Computed values

According to r²SCAN+rVV10, the calcium tin sulfide CaSn3S4 (No. 6) has a stiffness matrix element C44 of 10.2 GPa, a stiffness matrix element C55 of 10.9 GPa, a stiffness matrix element C66 of 49.8 GPa, a stiffness matrix element C15 of -0.8 GPa, a stiffness matrix element C25 of 2.0 GPa and a stiffness matrix element C35 of 5.7 GPa.
According to r²SCAN+U, MnWO3F2 (Cmcm) has a K/μ of 2.17, a longitudinal sound velocity vL of 5.16 km/s, a transverse sound velocity of 2.76 km/s, an average sound speed v_avg of 3.08 km/s, a T_Debye of 387 K and a minimum phonon thermal conductivity of 1.1 W/(m K).
At the r2SCAN meta-GGA level, orthorhombic LaScO3 (Pnma) shows a K/μ of 1.94, a longitudinal sound velocity vL of 6.99 km/s, a transverse sound velocity of 3.86 km/s, an average sound speed v_avg of 4.30 km/s, a T_Debye of 541 K and a minimum phonon thermal conductivity of 1.5 W/(m K).
According to r2SCAN meta-GGA, the Sc-Pt compound Sc6Pt5 (No. 71) has a color coordinate L* of 73, a CIE 1976 a* coordinate of 7, a CIELAB yellow-blue coordinate b* of 19 and a chroma C* of 20.
At the r2SCAN meta-GGA level, the Mg-Ag-Au compound MgAg3Au4 (No. 139) shows a mean atoms-in-molecules (AIM) basin volume for Mg of 5.7 Å3, a mean atoms-in-molecules (AIM) basin volume for Ag of 16.6 Å3 and a mean atoms-in-molecules (AIM) basin volume for Au of 20.8 Å3.
According to r²SCAN shifted to the HSE06 gap, the barium calcium yttrium oxide BaCa2Y6O12 (No. 174) has an ordinary refractive index at 589 nm of 1.95 and a refractive index for 589 nm light polarised parallel to the c-axis of 1.97.
At the r2SCAN meta-GGA level, the Hf-Pd-Au compound Hf4PdAu (No. 123) shows a Hf 5d orbital occupancy per atom of 3.0, a Hf 5d-band center vs. EF (occupied states) of -1.90 eV, a Pd 4d orbital occupancy per atom of 9.2, a Pd 4d-band center vs. EF (occupied states) of -3.96 eV, an Au 5d orbital occupancy per atom of 9.5 and an Au 5d-band center vs. EF (occupied states) of -5.40 eV.
According to r2SCAN meta-GGA, the copper nickel sulfide Cu3Ni3S8 (No. 166) has a Cu 3d orbital occupancy per atom of 9.5, a Cu 3d-band center vs. EF (occupied states) of -3.14 eV, a Ni 3d orbital occupancy per atom of 8.5, a Ni 3d-band center vs. EF (occupied states) of -3.04 eV, a S 3p orbital occupancy per atom of 4.6 and a S 3p-band center vs. EF (occupied states) of -4.02 eV.
At the r2SCAN meta-GGA level, the Zr-Ti-Fe compound ZrTi2Fe3 (No. 123) shows a formation energy per atom of -0.12 eV atom⁻¹.
According to r2SCAN meta-GGA, ThP2N4 (No. 5) has a volume of 12.2 Å3/atom.
At the r²SCAN+rVV10 level, TlAgHfSe2S (No. 11) shows a Tl 6s orbital occupancy per atom of 1.9, an occupied Tl 6s band center relative to the valence band maximum of -4.86 eV, a Tl 6p orbital occupancy per atom of 0.9, an Ag 4d orbital occupancy per atom of 9.8, an occupied Ag 4d band center relative to the valence band maximum of -4.38 eV and a Hf 5d orbital occupancy per atom of 2.7.
At the r2SCAN meta-GGA level, the strontium osmium hydride Sr2OsH6 (No. 225) shows a theoretical smallest direct band-gap energy Eg,dir of 2.85 eV and a theoretical band gap with SOC of 2.53 eV.
At the r2SCAN meta-GGA level, the Mg-Ag-In compound MgAg6In (No. 123) shows an Ag 4d orbital occupancy per atom of 9.9, an Ag 4d-band center vs. EF (occupied states) of -5.11 eV, an In 5s orbital occupancy per atom of 1.4, an In 5s-band center vs. EF (occupied states) of -6.00 eV, an In 5p orbital occupancy per atom of 2.8 and an In 5p-band center vs. EF (occupied states) of -3.22 eV.
According to r2SCAN meta-GGA, the hafnium ruthenium boride Hf2Ru6B (No. 225) has a stiffness matrix element C11 of 364 GPa, a stiffness matrix element C12 of 206 GPa and a stiffness matrix element C44 of 132 GPa.
According to r²SCAN+rVV10, antimony-121 Mössbauer spectra of calcium zinc antimonide CaZn3Sb3 (No. 176) has a chemical isomer shift of antimony with respect to InSb of 0.36 mm/s, a nuclear quadrupole coupling constant of antimony of -2.21 mm/s, an EFG Vzz (Sb) of 5.05 ×10²¹ V/m² and an EFG asymmetry parameter η at the Sb site of 0.60.
At the r²SCAN+rVV10 level, Rb2TcBr2Cl4 (I4/mmm) shows an electron effective mass in the ab plane of 2.3 m₀.
According to r²SCAN+U, MgNiF6 (R-3) has a Ni quadrupolar coupling constant CQ (absolute value) of 1.02 MHz, a highest nuclear quadrupole resonance frequency of nickel of 0.510 MHz, an EFG Vzz (F) of 22.9 ×10²¹ V/m² and an EFG asymmetry parameter η at the F site of 0.14.
At the r²SCAN + spin-orbit coupling level, L12 NiPt3 (No. 221) shows an orbital moment of Ni for a-axis magnetisation of -0.013 μB.
At the r²SCAN+rVV10 level, Y6GaTe3Se2 (No. 12) shows a reflectance at 450 nm of 26 %, a reflectance at 550 nm of 29 %, a reflectance at 633 nm of 31 % and a reflectance at 650 nm of 33 %.
According to r2SCAN meta-GGA, the Zr-Ni-Zn compound Zr6NiZn2 (No. 189) has an unscreened free-electron (Drude) plasma energy of 3.26 eV, a minimum principal-axis bare plasma energy ħω_p,min of 2.15 eV, an energy of the lowest-lying plasmon of 15.92 eV, a solar absorptance of an opaque sample of 40 %, a visible light transmittance of a 10 nm film of 19 % and a bandwidth of hyperbolic dispersion of 0.00 eV.
According to r2SCAN meta-GGA, the Rh-Ir-Cu compound RhIr2Cu (No. 99) has an orbital-resolved DOS at EF for Rh 4d (eV⁻¹ per Rh atom) of 0.79, an orbital-resolved DOS at EF for Ir 5d (eV⁻¹ per Ir atom) of 0.76 and an orbital-resolved DOS at EF for Cu 3d (eV⁻¹ per Cu atom) of 0.25.
At the r2SCAN meta-GGA level, the La-Pd-In-Ga compound La2Pd3InGa4 (No. 115) shows a color coordinate L* of 79, a CIE 1976 a* coordinate of -1, a CIELAB yellow-blue coordinate b* of 7 and a chroma C* of 7.
According to r2SCAN meta-GGA, Bi2O2(SO3) (P1) has a stiffness matrix element C45 of -9.4 GPa, a stiffness matrix element C46 of -2.7 GPa and a stiffness matrix element C56 of -2.4 GPa.
According to r2SCAN meta-GGA, the Cu-Ag compound Cu8Ag (No. 139) has a reflectance at 450 nm of 58 %, a reflectance at 550 nm of 67 %, a reflectance at 633 nm of 73 % and a reflectance at 650 nm of 75 %.